formula; system; theory; remark; net Bader charge of the molybdenum atom in the ground state [e]; net Bader charge of the core-ionized molybdenum atom, core-hole charge included [e]
p(2×1)-O/Mo(110) (0.5 ML, threefold hollow); "surface Mo atom (bonded to 2 O and 10 Mo, and to C of the adsorbate; 1.1 Å below the adsorbate-free surface's top heavy atom) beside reacted ZnEt2 (split into C2H5Zn (on Mo) and C2H5 (on Mo)), 0.89 nm⁻² coverage"; r2SCAN on r2SCAN+rVV10 geometries; other products may be lower; 0.73; 0.27